Calculated properties

NiCu intermetallic (space group #221) by SevenNet-l3i5 (machine-learned potential) -> average volume per atom 11 Å³/atom
scandium aluminum nitride ScAlN2 (space group #156) by GGA-PBEsol (remark: without LO-TO splitting) -> highest Γ-point phonon frequency 659 1/cm